DFT results

amorphous 3:2:1 indium-gallium-zinc oxide, 36 In atoms, pristine, quenched model 3 by r²SCAN with semicore states (remark: such values missed their lab check, which had only other elements; a learned potential made the glass) -> overall mean magnitude of the ¹¹⁵In NMR quadrupolar coupling C_Q 208 MHz, mean absolute ¹¹⁵In quadrupolar coupling constant C_Q over the 13 sites coordinated by 5 O atoms 222 MHz, mean absolute ¹¹⁵In quadrupolar coupling constant C_Q over the 23 sites coordinated by 6 O atoms 201 MHz
amorphous In-Ga-Zn oxide (In:Ga:Zn = 4:1:1), 48 In atoms, defect-free, quenched sample 5 by r²SCAN with semicore states (remark: such values missed their lab check, which had only other elements; a learned potential made the glass) -> overall mean magnitude of the ¹¹⁵In NMR quadrupolar coupling C_Q 223 MHz, mean absolute ¹¹⁵In quadrupolar coupling constant C_Q over the 20 sites coordinated by 5 O atoms 266 MHz, mean absolute ¹¹⁵In quadrupolar coupling constant C_Q over the 28 sites coordinated by 6 O atoms 193 MHz